Relaxed structures from a DFT study of the reaction O-Ni(C5H5)* + N2H4 → O-Ni(NHNH2)* + CpH (co-reactant's ligand exchange; following O-H* + NiCp2 → O-Ni(C5H5)* + CpH; the grafted Ni is bonded to one O of the surface) on α-cristobalite SiO2(101) with 4.9 single silanols per nm²

They can include metastable forms and reference structures, such as a clean host or a free molecule. Learned potentials proposed many of the starting structures, and made any amorphous part.

A slab (C5H24N2NiO64Si32), relaxed in r2SCAN+rVV10 with the first 40 atoms held:
128
Lattice="12.8567 0 0 -2.0524 12.6918 0 0 0 25" pbc="T T F"
H 7.08 2.814 6
H 3.353 5.987 6
H -0.375 9.16 6
H 8.755 12.333 6
H 1.73 0.184 6.474
H 10.859 3.357 6.474
H 7.132 6.53 6.474
H 3.405 9.703 6.474
O 5.86 1.102 7.332
O 2.133 4.275 7.332
O 11.262 7.448 7.332
O 7.535 10.621 7.332
Si 6.589 2.542 7.355
Si 2.862 5.715 7.355
Si -0.866 8.888 7.355
Si 8.264 12.061 7.355
Si 2.254 0.294 7.843
O 9.266 0.518 7.774
Si 11.383 3.467 7.843
O 5.539 3.691 7.774
Si 7.656 6.64 7.843
O 1.812 6.864 7.774
Si 3.929 9.813 7.843
O 10.942 10.037 7.774
O 0 2.816 7.898
O 9.129 5.989 7.898
O 5.402 9.162 7.898
O 1.675 12.335 7.898
Si 5.232 0.017 8.345
O 2.383 1.84 8.29
Si 1.505 3.19 8.345
O 11.512 5.013 8.29
Si 10.634 6.363 8.345
O 7.785 8.186 8.29
Si 6.907 9.536 8.345
O 4.058 11.358 8.29
O 7.806 2.577 8.414
O 4.078 5.75 8.414
O 0.351 8.923 8.414
O 9.48 12.096 8.414
Si 1.646 8.065 8.849
Si 10.784 11.24 8.85
Si 9.103 1.717 8.858
O 10.407 2.673 8.864
Si 5.377 4.896 8.861
O 6.684 5.845 8.863
O 2.953 9.014 8.866
O -0.776 12.2 8.863
O 5.258 0.663 9.818
O 1.528 3.824 9.828
O 10.624 6.996 9.831
O 6.97 10.155 9.826
O 1.386 7.494 10.336
O 8.911 1.142 10.358
O 5.181 4.385 10.385
O 10.631 10.667 10.354
O 0.005 2.199 11.225
O 5.462 8.516 11.232
Si 6.253 9.931 11.248
O 1.744 11.686 11.23
Si 4.595 0.408 11.26
Si 0.838 3.59 11.261
O 9.201 5.333 11.291
Si 9.974 6.757 11.285
O 5.237 11.157 11.487
O 3.576 1.62 11.584
O -0.157 4.815 11.592
O 8.955 7.964 11.639
Si 9.342 1.328 11.909
Si 5.619 4.584 11.936
Si 1.902 7.688 11.856
Si 11.084 10.916 11.888
O 3.371 7.05 11.998
O 10.83 0.75 12.178
O 7.089 3.972 12.182
O 2.048 9.25 12.241
O -0.311 10.317 12.21
O -1.676 12.488 12.244
O 9.425 2.892 12.305
O 5.752 0.413 12.384
Si 12.376 1.156 12.372
O 1.982 3.56 12.405
Si 8.644 4.301 12.422
O 5.717 6.136 12.392
O 11.15 6.796 12.392
Si 4.873 7.516 12.374
O 7.397 9.941 12.403
Si 1.258 10.651 12.387
Si 3.326 2.723 12.743
Si 4.987 12.167 12.745
O 8.327 0.487 12.848
O 4.565 3.755 12.849
Si -0.395 5.924 12.75
O 0.877 6.918 12.844
Si 8.757 9.123 12.753
O 9.991 10.166 12.816
O -0.247 1.838 13.837
O 4.994 8.245 13.819
O 1.584 11.322 13.839
O 8.859 4.967 13.891
H 4.747 9.185 13.881
O 4.685 11.271 14.031
H 2.525 11.272 14.089
H 3.33 1.048 14.224
H 0.659 1.798 14.172
O 3.022 1.96 14.153
H 9.774 5.055 14.191
O -0.748 5.188 14.159
H -0.406 4.297 14.293
H 8.266 7.628 14.345
O 8.628 8.515 14.254
H 7.878 12.191 14.559
H 6.718 10.126 14.856
H 6.032 1.719 15.055
H 8.804 10.935 15.052
N 8.077 11.584 15.35
N 6.866 10.826 15.587
Ni 5.282 11.935 15.699
C 6.378 1.129 15.892
H 8.458 1.849 16.207
H 2.547 12.506 16.322
C 7.644 1.202 16.492
H 7.014 10.322 16.455
C 5.61 0.106 16.568
C 7.69 0.175 17.489
C 4.349 12.247 17.589
H 6.5 12.632 18.096
H 4.065 11.467 18.277

A slab (C5H24N2NiO64Si32), relaxed in r2SCAN+rVV10 with the first 40 atoms held:
128
Lattice="12.8567 0 0 -2.0524 12.6918 0 0 0 25" pbc="T T F"
H 7.08 2.814 6
H 3.353 5.987 6
H -0.375 9.16 6
H 8.755 12.333 6
H 1.73 0.184 6.474
H 10.859 3.357 6.474
H 7.132 6.53 6.474
H 3.405 9.703 6.474
O 5.86 1.102 7.332
O 2.133 4.275 7.332
O 11.262 7.448 7.332
O 7.535 10.621 7.332
Si 6.589 2.542 7.355
Si 2.862 5.715 7.355
Si -0.866 8.888 7.355
Si 8.264 12.061 7.355
Si 2.254 0.294 7.843
O 9.266 0.518 7.774
Si 11.383 3.467 7.843
O 5.539 3.691 7.774
Si 7.656 6.64 7.843
O 1.812 6.864 7.774
Si 3.929 9.813 7.843
O 10.942 10.037 7.774
O 0 2.816 7.898
O 9.129 5.989 7.898
O 5.402 9.162 7.898
O 1.675 12.335 7.898
Si 5.232 0.017 8.345
O 2.383 1.84 8.29
Si 1.505 3.19 8.345
O 11.512 5.013 8.29
Si 10.634 6.363 8.345
O 7.785 8.186 8.29
Si 6.907 9.536 8.345
O 4.058 11.358 8.29
O 7.806 2.577 8.414
O 4.078 5.75 8.414
O 0.351 8.923 8.414
O 9.48 12.096 8.414
Si 9.11 1.719 8.849
Si 1.648 8.064 8.85
Si 10.776 11.239 8.845
O 10.407 2.68 8.863
Si 5.378 4.894 8.859
O 6.682 5.846 8.864
O 2.951 9.019 8.866
O -0.773 12.188 8.866
O 5.237 0.62 9.847
O 1.541 3.848 9.813
O 10.64 7 9.829
O 6.953 10.169 9.822
O 8.957 1.125 10.339
O 1.431 7.482 10.341
O 10.543 10.66 10.332
O 5.193 4.352 10.373
O 0.138 2.146 11.224
Si 4.646 0.415 11.335
Si 0.887 3.581 11.256
O 9.214 5.361 11.3
Si 10.004 6.774 11.292
O 5.493 8.521 11.255
Si 6.291 9.933 11.268
O 1.795 11.695 11.393
O -0.161 4.759 11.6
O 5.271 11.143 11.573
O 3.638 1.628 11.685
O 8.998 7.983 11.651
Si 11.086 10.853 11.84
Si 9.447 1.348 11.866
Si 5.683 4.551 11.907
Si 1.949 7.65 11.864
O 3.428 7.038 12.03
O -0.315 10.17 11.978
O 10.926 0.749 12.13
O 7.147 3.907 12.13
O 9.546 2.919 12.223
O -1.597 12.413 12.222
O 5.801 6.108 12.328
O 2.059 9.208 12.286
O 5.835 0.428 12.432
Si 12.481 1.101 12.356
O 2.052 3.624 12.371
Si 8.694 4.28 12.393
O 11.193 6.78 12.389
Si 4.947 7.48 12.374
O 7.452 9.948 12.392
Si 1.198 10.57 12.375
Si -0.368 5.886 12.746
O 8.402 0.576 12.815
Si 3.363 2.778 12.799
O 0.926 6.855 12.835
Si 8.788 9.124 12.788
O 10.056 10.125 12.847
Si 5.106 12.208 12.791
O 4.651 3.762 12.875
O -0.134 1.762 13.829
O 8.849 4.867 13.899
O 5.139 8.127 13.852
O 1.283 11.18 13.891
H 4.982 9.074 13.983
H 0.785 1.763 14.138
O 2.982 2.154 14.239
H 9.744 5.071 14.197
O -0.712 5.17 14.168
O 4.926 11.478 14.19
H -0.378 4.275 14.298
O 8.641 8.493 14.273
H 7.907 7.886 14.407
H 6.355 1.563 14.505
H 0.926 10.617 14.581
H 3.642 1.572 14.704
H 2.894 12.443 14.767
H 10.466 0.077 15.131
N 4.891 0.558 15.394
N 6.247 1.104 15.411
H 7.419 10.328 15.642
Ni 5.581 12.448 15.679
C 7.721 12.521 15.92
H 6.249 1.858 16.093
C 7.184 11.227 16.194
H 4.751 0.157 16.318
C 9.142 0.731 16.793
H 9.282 1.802 16.813
C 6.308 11.309 17.321
C 6.209 12.671 17.663
H 5.781 10.486 17.777
H 7.659 0.398 18.456

A slab (C5H24N2NiO64Si32), relaxed in r2SCAN+rVV10 with the first 40 atoms held:
128
Lattice="12.8567 0 0 -2.0524 12.6918 0 0 0 25" pbc="T T F"
H 7.08 2.814 6
H 3.353 5.987 6
H -0.375 9.16 6
H 8.755 12.333 6
H 1.73 0.184 6.474
H 10.859 3.357 6.474
H 7.132 6.53 6.474
H 3.405 9.703 6.474
O 5.86 1.102 7.332
O 2.133 4.275 7.332
O 11.262 7.448 7.332
O 7.535 10.621 7.332
Si 6.589 2.542 7.355
Si 2.862 5.715 7.355
Si -0.866 8.888 7.355
Si 8.264 12.061 7.355
Si 2.254 0.294 7.843
O 9.266 0.518 7.774
Si 11.383 3.467 7.843
O 5.539 3.691 7.774
Si 7.656 6.64 7.843
O 1.812 6.864 7.774
Si 3.929 9.813 7.843
O 10.942 10.037 7.774
O 0 2.816 7.898
O 9.129 5.989 7.898
O 5.402 9.162 7.898
O 1.675 12.335 7.898
Si 5.232 0.017 8.345
O 2.383 1.84 8.29
Si 1.505 3.19 8.345
O 11.512 5.013 8.29
Si 10.634 6.363 8.345
O 7.785 8.186 8.29
Si 6.907 9.536 8.345
O 4.058 11.358 8.29
O 7.806 2.577 8.414
O 4.078 5.75 8.414
O 0.351 8.923 8.414
O 9.48 12.096 8.414
Si 9.101 1.716 8.854
O 10.406 2.671 8.865
Si 5.377 4.894 8.855
O 6.683 5.844 8.866
Si 1.648 8.066 8.852
O 2.954 9.016 8.865
Si 10.783 11.241 8.854
O -0.774 12.199 8.862
O 5.278 0.681 9.805
O 1.543 3.811 9.836
O 10.621 6.984 9.837
O 6.946 10.166 9.823
O 8.886 1.131 10.345
O 1.418 7.504 10.349
O 5.167 4.359 10.368
O 10.629 10.685 10.364
Si 4.619 0.401 11.239
O 0.027 2.178 11.227
O 1.812 11.658 11.199
Si 0.864 3.564 11.274
O 9.215 5.345 11.342
Si 9.994 6.769 11.308
O 5.501 8.5 11.259
Si 6.277 9.926 11.267
O 3.563 1.583 11.56
O -0.12 4.794 11.616
O 5.239 11.127 11.556
O 8.99 7.981 11.664
Si 9.353 1.314 11.883
Si 5.637 4.539 11.907
Si 1.935 7.689 11.872
Si -1.753 10.91 11.898
O 3.406 7.056 12.029
O 10.837 0.712 12.094
O 7.104 3.906 12.125
O -0.273 10.329 12.17
O 9.464 2.879 12.276
O 2.077 9.249 12.275
O -1.658 12.481 12.282
O 5.78 0.456 12.358
Si 12.364 1.134 12.357
O 2.005 3.506 12.427
Si 8.649 4.268 12.415
O 5.745 6.085 12.367
O 11.191 6.788 12.392
Si 4.925 7.48 12.384
O 7.44 9.959 12.389
Si 1.291 10.655 12.37
Si 3.358 2.673 12.738
O 4.601 3.706 12.842
Si -0.36 5.913 12.765
Si 8.78 9.138 12.789
O 10.051 10.135 12.839
Si 4.998 12.188 12.766
O 8.329 0.517 12.85
O 0.912 6.909 12.852
O 12.519 1.843 13.824
O 1.595 11.382 13.803
O 8.756 4.84 13.93
O 5.115 8.15 13.853
H 4.902 9.089 13.969
H 3.212 0.912 14.098
H 2.533 11.326 14.076
O 4.617 11.419 14.106
O 3.188 1.878 14.156
O -0.688 5.182 14.18
H 0.519 1.741 14.251
H -0.45 4.252 14.256
H 9.624 5.097 14.261
O 8.625 8.526 14.279
H 5.738 1.188 14.494
H 7.825 8.022 14.457
H 7.959 2.102 14.871
H 6.708 3.146 14.906
N 6.246 1.236 15.38
N 7.143 2.375 15.409
H 7.47 10.642 15.586
Ni 5.087 12.226 15.757
H 5.549 1.408 16.099
C 6.823 11.128 16.302
H 9.771 0.458 16.534
H 5.275 9.543 16.68
C 6.951 12.436 16.789
C 5.64 10.538 16.888
C 5.813 12.683 17.627
C 5.051 11.478 17.752
H 7.646 0.931 18.111
H 4.163 11.341 18.348

A slab (C5H24N2NiO64Si32, net moment 2 μB), relaxed in r2SCAN+rVV10 with the first 40 atoms held:
128
Lattice="12.8567 0 0 -2.0524 12.6918 0 0 0 25" pbc="T T F"
H 7.08 2.814 6
H 3.353 5.987 6
H -0.375 9.16 6
H 8.755 12.333 6
H 1.73 0.184 6.474
H 10.859 3.357 6.474
H 7.132 6.53 6.474
H 3.405 9.703 6.474
O 5.86 1.102 7.332
O 2.133 4.275 7.332
O 11.262 7.448 7.332
O 7.535 10.621 7.332
Si 6.589 2.542 7.355
Si 2.862 5.715 7.355
Si -0.866 8.888 7.355
Si 8.264 12.061 7.355
Si 2.254 0.294 7.843
O 9.266 0.518 7.774
Si 11.383 3.467 7.843
O 5.539 3.691 7.774
Si 7.656 6.64 7.843
O 1.812 6.864 7.774
Si 3.929 9.813 7.843
O 10.942 10.037 7.774
O 0 2.816 7.898
O 9.129 5.989 7.898
O 5.402 9.162 7.898
O 1.675 12.335 7.898
Si 5.232 0.017 8.345
O 2.383 1.84 8.29
Si 1.505 3.19 8.345
O 11.512 5.013 8.29
Si 10.634 6.363 8.345
O 7.785 8.186 8.29
Si 6.907 9.536 8.345
O 4.058 11.358 8.29
O 7.806 2.577 8.414
O 4.078 5.75 8.414
O 0.351 8.923 8.414
O 9.48 12.096 8.414
Si 5.378 4.889 8.85
Si 9.107 1.72 8.854
O 10.408 2.678 8.861
O 6.677 5.848 8.864
Si 1.653 8.068 8.858
O 2.955 9.021 8.863
Si 10.775 11.239 8.851
O -0.775 12.189 8.866
O 5.245 0.65 9.824
O 1.527 3.836 9.823
O 10.669 7.016 9.817
O 6.914 10.155 9.832
O 5.19 4.281 10.335
O 10.529 10.678 10.345
O 8.938 1.165 10.359
O 1.489 7.53 10.379
O 9.145 5.401 11.214
Si 9.965 6.796 11.244
Si 4.586 0.444 11.278
O 0.058 2.195 11.251
Si 0.852 3.607 11.264
Si 6.227 10.023 11.284
O 1.708 11.739 11.293
O 5.391 8.631 11.351
O 5.285 11.296 11.544
O 3.57 1.674 11.565
O -0.159 4.829 11.581
O 8.966 8.025 11.552
Si 9.384 1.416 11.897
Si 5.643 4.545 11.866
Si 1.908 7.754 11.93
Si 11.026 10.887 11.871
O -0.363 10.253 12.043
O 5.744 6.131 12.141
O 10.85 0.8 12.187
O 9.522 2.997 12.227
O 7.117 3.96 12.163
O 3.371 7.158 12.265
O 1.997 9.315 12.348
O -1.697 12.451 12.255
O 5.739 0.495 12.397
Si 12.406 1.151 12.39
O 2.002 3.629 12.402
Si 8.664 4.353 12.36
O 11.109 6.789 12.39
Si 4.94 7.499 12.419
O 7.407 10.001 12.398
Si 1.148 10.698 12.403
Si 3.335 2.767 12.734
Si -0.416 5.936 12.735
Si 8.718 9.12 12.72
O 4.585 3.793 12.834
O 0.836 6.955 12.85
O 9.988 10.114 12.85
Si 5.022 12.332 12.79
O 8.317 0.697 12.858
O 8.909 5.054 13.818
O -0.19 1.826 13.854
O 5.258 8 13.941
O 1.258 11.402 13.859
O 3.008 2.009 14.14
H 9.822 5.016 14.138
O -0.759 5.192 14.146
H 6.195 8.177 14.117
O 8.374 8.331 14.112
O 4.787 11.534 14.128
H 3.356 1.114 14.244
H 0.724 1.787 14.168
H 8.687 7.42 14.181
H -0.409 4.302 14.27
H 3.548 10.022 14.296
H 1.789 10.935 14.541
H 8.267 11.783 14.778
H 2.776 8.755 15.003
N 3.079 9.713 15.149
C 7.711 11.73 15.703
Ni 5.607 11.182 15.759
H 8.924 1.087 15.878
H 4.648 8.843 16.084
N 4.141 9.726 16.124
C 9.028 0.092 16.284
H 7.96 9.595 16.312
C 7.526 10.564 16.506
H 3.726 9.814 17.045
C 6.328 12.282 17.454
C 6.698 10.919 17.604
H 7.745 0.154 18.119
H 6.375 10.257 18.394

A slab (C5H20NiO64Si32, net moment 2 μB), relaxed in r2SCAN+rVV10 with the first 40 atoms held:
122
Lattice="12.8567 0 0 -2.0524 12.6918 0 0 0 25" pbc="T T F"
H 7.08 2.814 6
H 3.353 5.987 6
H -0.375 9.16 6
H 8.755 12.333 6
H 1.73 0.184 6.474
H 10.859 3.357 6.474
H 7.132 6.53 6.474
H 3.405 9.703 6.474
O 5.86 1.102 7.332
O 2.133 4.275 7.332
O 11.262 7.448 7.332
O 7.535 10.621 7.332
Si 6.589 2.542 7.355
Si 2.862 5.715 7.355
Si -0.866 8.888 7.355
Si 8.264 12.061 7.355
Si 2.254 0.294 7.843
O 9.266 0.518 7.774
Si 11.383 3.467 7.843
O 5.539 3.691 7.774
Si 7.656 6.64 7.843
O 1.812 6.864 7.774
Si 3.929 9.813 7.843
O 10.942 10.037 7.774
O 0 2.816 7.898
O 9.129 5.989 7.898
O 5.402 9.162 7.898
O 1.675 12.335 7.898
Si 5.232 0.017 8.345
O 2.383 1.84 8.29
Si 1.505 3.19 8.345
O 11.512 5.013 8.29
Si 10.634 6.363 8.345
O 7.785 8.186 8.29
Si 6.907 9.536 8.345
O 4.058 11.358 8.29
O 7.806 2.577 8.414
O 4.078 5.75 8.414
O 0.351 8.923 8.414
O 9.48 12.096 8.414
Si 9.105 1.72 8.856
O 10.407 2.675 8.863
Si 5.378 4.891 8.851
O 6.678 5.848 8.864
Si 1.65 8.064 8.853
O 2.953 9.02 8.864
Si 10.782 11.239 8.854
O -0.775 12.196 8.863
O 5.244 0.678 9.811
O 1.521 3.835 9.823
O 10.662 7.011 9.819
O 6.899 10.164 9.834
O 5.187 4.3 10.342
O 8.923 1.161 10.362
O 1.456 7.486 10.35
O 10.609 10.671 10.36
Si 4.562 0.453 11.248
O 0.024 2.211 11.246
O 9.143 5.392 11.222
Si 9.958 6.792 11.246
O 1.72 11.727 11.235
Si 0.83 3.617 11.257
O 5.408 8.587 11.319
Si 6.222 9.989 11.289
O 8.96 8.024 11.548
O 3.536 1.665 11.559
O -0.176 4.841 11.572
O 5.251 11.235 11.602
Si 9.364 1.404 11.903
Si 5.637 4.548 11.879
Si 1.906 7.72 11.889
Si 11.056 10.909 11.9
O 10.83 0.795 12.194
O 9.496 2.98 12.244
O 7.107 3.951 12.167
O 5.75 6.123 12.2
O 3.365 7.096 12.172
O 2.03 9.291 12.23
O -0.329 10.324 12.199
O -1.706 12.48 12.255
O 5.714 0.498 12.372
Si 12.382 1.169 12.39
O 1.98 3.631 12.397
Si 8.653 4.348 12.369
O 11.1 6.798 12.393
Si 4.91 7.487 12.406
O 7.402 9.982 12.405
Si 1.231 10.683 12.383
Si 3.311 2.769 12.725
Si -0.423 5.946 12.733
Si 8.73 9.118 12.721
O 4.573 3.776 12.826
O 0.832 6.959 12.835
O 9.991 10.124 12.837
Si 4.982 12.331 12.781
O 8.298 0.659 12.858
O 8.899 5.051 13.824
O 1.528 11.354 13.84
O -0.212 1.848 13.852
O 5.127 8.055 13.914
O 2.972 2.019 14.134
H 9.812 5.014 14.146
O -0.769 5.198 14.14
O 8.428 8.339 14.124
H 2.464 11.355 14.1
H 0.708 1.823 14.154
H 8.705 7.416 14.181
H 6.043 8.228 14.166
O 4.648 11.615 14.166
H 3.355 1.145 14.27
H -0.403 4.316 14.274
Ni 5.306 10.931 15.672
H 7.789 9.583 16.034
C 6.977 10.023 16.593
H 5.527 8.332 16.778
H 7.615 12.15 16.825
C 5.783 9.36 16.987
C 6.884 11.38 17.014
C 4.951 10.306 17.649
C 5.635 11.554 17.669
H 3.963 10.117 18.038
H 5.252 12.48 18.068

A slab (C5H20NiO64Si32, net moment 2 μB), relaxed in r2SCAN+rVV10 with the first 40 atoms held:
122
Lattice="12.8567 0 0 -2.0524 12.6918 0 0 0 25" pbc="T T F"
H 7.08 2.814 6
H 3.353 5.987 6
H -0.375 9.16 6
H 8.755 12.333 6
H 1.73 0.184 6.474
H 10.859 3.357 6.474
H 7.132 6.53 6.474
H 3.405 9.703 6.474
O 5.86 1.102 7.332
O 2.133 4.275 7.332
O 11.262 7.448 7.332
O 7.535 10.621 7.332
Si 6.589 2.542 7.355
Si 2.862 5.715 7.355
Si -0.866 8.888 7.355
Si 8.264 12.061 7.355
Si 2.254 0.294 7.843
O 9.266 0.518 7.774
Si 11.383 3.467 7.843
O 5.539 3.691 7.774
Si 7.656 6.64 7.843
O 1.812 6.864 7.774
Si 3.929 9.813 7.843
O 10.942 10.037 7.774
O 0 2.816 7.898
O 9.129 5.989 7.898
O 5.402 9.162 7.898
O 1.675 12.335 7.898
Si 5.232 0.017 8.345
O 2.383 1.84 8.29
Si 1.505 3.19 8.345
O 11.512 5.013 8.29
Si 10.634 6.363 8.345
O 7.785 8.186 8.29
Si 6.907 9.536 8.345
O 4.058 11.358 8.29
O 7.806 2.577 8.414
O 4.078 5.75 8.414
O 0.351 8.923 8.414
O 9.48 12.096 8.414
Si 9.107 1.721 8.85
O 10.408 2.678 8.862
Si 5.378 4.891 8.852
O 6.679 5.848 8.863
Si 1.65 8.064 8.853
O 2.952 9.019 8.864
Si 10.78 11.238 8.853
O -0.776 12.195 8.864
O 5.251 0.659 9.822
O 1.519 3.83 9.825
O 10.668 7.014 9.817
O 6.894 10.162 9.836
O 5.192 4.301 10.344
O 1.447 7.486 10.348
O 8.936 1.155 10.351
O 10.593 10.669 10.355
O 9.148 5.392 11.214
Si 9.964 6.79 11.243
O 1.711 11.71 11.235
Si 4.566 0.428 11.259
O 0.035 2.198 11.256
Si 0.838 3.606 11.264
O 5.42 8.574 11.325
Si 6.226 9.98 11.296
O 8.965 8.019 11.548
O 3.548 1.648 11.568
O -0.171 4.825 11.586
O 5.255 11.223 11.623
Si 9.377 1.409 11.888
Si 5.646 4.541 11.881
Si 1.912 7.708 11.885
Si 11.053 10.893 11.892
O 3.37 7.077 12.142
O 10.835 0.784 12.196
O 9.52 2.984 12.225
O 7.119 3.943 12.161
O 5.758 6.113 12.213
O 2.036 9.277 12.239
O -0.336 10.29 12.165
O -1.701 12.462 12.259
O 5.7 0.449 12.404
Si 12.389 1.153 12.394
O 1.993 3.619 12.398
Si 8.664 4.345 12.36
O 11.106 6.792 12.389
Si 4.91 7.476 12.409
O 7.411 9.977 12.406
Si 1.219 10.66 12.375
Si 3.323 2.756 12.729
Si -0.419 5.941 12.736
Si 8.732 9.105 12.726
O 8.292 0.689 12.833
O 4.587 3.759 12.826
O 0.841 6.947 12.834
O 9.991 10.119 12.841
Si 5 12.326 12.798
O 8.913 5.04 13.818
O 1.47 11.334 13.839
O -0.216 1.817 13.864
O 5.079 8.043 13.917
O 2.98 2.013 14.14
H 9.83 5.019 14.129
O -0.777 5.207 14.148
O 8.439 8.332 14.131
H 0.7 1.79 14.176
H 8.693 7.401 14.181
H 5.975 8.249 14.208
H 2.376 11.27 14.174
O 4.776 11.643 14.224
H 3.371 1.144 14.287
H -0.372 4.35 14.319
H 8.757 11.595 14.691
Ni 6.014 11.531 15.515
C 8.134 11.673 15.57
H 9.736 1.163 15.652
C 9.621 0.18 16.081
H 7.929 9.553 16.224
C 7.688 10.592 16.382
C 6.77 12.535 17.209
C 6.846 11.126 17.397
H 8.235 0.531 17.798
H 6.334 10.558 18.158

A slab (H18N2NiO64Si32), relaxed in r2SCAN+rVV10 with the first 40 atoms held:
117
Lattice="12.8567 0 0 -2.0524 12.6918 0 0 0 25" pbc="T T F"
H 7.08 2.814 6
H 3.353 5.987 6
H -0.375 9.16 6
H 8.755 12.333 6
H 1.73 0.184 6.474
H 10.859 3.357 6.474
H 7.132 6.53 6.474
H 3.405 9.703 6.474
O 5.86 1.102 7.332
O 2.133 4.275 7.332
O 11.262 7.448 7.332
O 7.535 10.621 7.332
Si 6.589 2.542 7.355
Si 2.862 5.715 7.355
Si -0.866 8.888 7.355
Si 8.264 12.061 7.355
Si 2.254 0.294 7.843
O 9.266 0.518 7.774
Si 11.383 3.467 7.843
O 5.539 3.691 7.774
Si 7.656 6.64 7.843
O 1.812 6.864 7.774
Si 3.929 9.813 7.843
O 10.942 10.037 7.774
O 0 2.816 7.898
O 9.129 5.989 7.898
O 5.402 9.162 7.898
O 1.675 12.335 7.898
Si 5.232 0.017 8.345
O 2.383 1.84 8.29
Si 1.505 3.19 8.345
O 11.512 5.013 8.29
Si 10.634 6.363 8.345
O 7.785 8.186 8.29
Si 6.907 9.536 8.345
O 4.058 11.358 8.29
O 7.806 2.577 8.414
O 4.078 5.75 8.414
O 0.351 8.923 8.414
O 9.48 12.096 8.414
Si 1.643 8.064 8.843
Si 9.101 1.716 8.868
O 10.407 2.671 8.863
Si 5.378 4.896 8.858
O 6.682 5.848 8.864
O 2.956 9.007 8.869
Si 10.785 11.24 8.855
O -0.775 12.2 8.861
O 5.249 0.679 9.809
O 1.532 3.829 9.825
O 10.664 6.999 9.824
O 6.957 10.127 9.84
O 1.362 7.473 10.319
O 8.896 1.171 10.377
O 5.18 4.4 10.387
O 10.64 10.678 10.365
O 0.024 2.178 11.211
O 9.185 5.336 11.229
O 1.776 11.691 11.234
Si 4.601 0.427 11.26
Si 0.835 3.578 11.251
Si 9.977 6.751 11.253
O 5.444 8.578 11.346
Si 6.283 9.976 11.293
O 5.315 11.23 11.523
O 3.566 1.632 11.581
O -0.176 4.796 11.573
O 8.967 7.968 11.572
Si 1.851 7.681 11.839
Si 9.323 1.354 11.937
Si 5.606 4.597 11.939
Si -1.762 10.914 11.906
O 3.321 7.022 11.996
O 10.817 0.784 12.164
O 7.084 4.023 12.201
O 2.03 9.233 12.216
O -0.286 10.349 12.218
O 9.421 2.928 12.322
O -1.706 12.482 12.281
O 5.761 0.473 12.368
Si 12.362 1.162 12.374
O 1.976 3.578 12.399
Si 8.648 4.336 12.397
O 5.677 6.159 12.402
O 11.122 6.762 12.396
Si 4.807 7.515 12.36
O 7.447 9.925 12.421
Si 1.287 10.662 12.398
Si 3.315 2.733 12.74
Si -0.418 5.89 12.741
Si 8.793 9.084 12.737
O 4.552 3.774 12.848
O 0.843 6.904 12.84
O 10.038 10.104 12.822
Si 4.976 12.221 12.788
O 8.302 0.555 12.895
O -0.249 1.893 13.817
O 8.904 5.081 13.833
O 4.758 8.287 13.839
O 1.653 11.295 13.846
H 2.618 11.299 14.048
O 4.524 11.359 14.043
O -0.746 5.132 14.145
H 8.686 7.337 14.118
H 0.651 1.818 14.163
O 2.99 1.994 14.155
H -0.472 4.209 14.217
H 9.812 5.033 14.165
O 8.649 8.302 14.165
H 3.395 1.133 14.309
H 4.142 7.894 14.468
Ni 5.51 9.976 14.792
H 7.594 8.937 15.628
N 6.708 10.743 15.906
N 6.744 9.341 16.025
H 6.192 11.095 16.718
H 6.465 8.932 16.911
